Formula, System, Method, Remark, "Core-level O 1s binding-energy shift (relative to its element's mean in the defect-free film, mean over the 7 sites where it's bonded to 1 In, 1 Ga and 2 Zn) [eV]", "Core-level O 1s binding-energy shift (relative to its element's mean in the defect-free film, mean over the 3 sites where it's bonded to 1 In and 2 Zn) [eV]", "Core-level O 1s binding-energy shift (relative to its element's mean in the defect-free film, mean over the 5 sites where it's bonded to 1 In and 3 Zn) [eV]", "Core-level Zn 2p binding-energy shift (relative to its element's mean in the defect-free film, mean over 16 sites) [eV]", "Core-level Zn 2p binding-energy shift (relative to its element's mean in the defect-free film, lowest of 16 sites) [eV]", "Core-level Zn 2p binding-energy shift (relative to its element's mean in the defect-free film, highest of 16 sites) [eV]"
InGaZnO4 quenched into the amorphous state at 270 K ps⁻¹, "random atom, no defects introduced", r2SCAN ΔSCF, not checked against measurements; a learned potential made the glass, 0.22, -0.85, -0.04, -0.05, -0.53, 0.55